Calculated properties

We ran binary-encounter-Bethe (BEB) theory on G0W0 levels//ωB97X-D3(BJ) on gaseous AuCl(CO) (name: carbonylchlorogold) (remark: not checked against measurements) and found that its peak value of the total electron ionisation cross-section Q_ion is 12.3 Å² and its electron impact energy at maximum σ_ion is 78 eV.